Simulation summary

Within r2SCAN+rVV10, MgSb2Se4 (space group Cmc21) is found to have a Vzz(Mg) of -0.56 ×10²¹ V/m², an asymmetry parameter η of the Mg EFG tensor of 0.12, a Mg quadrupolar coupling constant CQ (absolute value) of 2.72 MHz and a highest pure quadrupole resonance frequency of magnesium of 0.812 MHz.